Calculated properties

AcCmO₃ (P3m1); r2SCAN meta-GGA; volume: 16.7 Å³ per atom
CuSiB₆S₂ (P1̄); r2SCAN+rVV10; volume: 11.7 Å³ per atom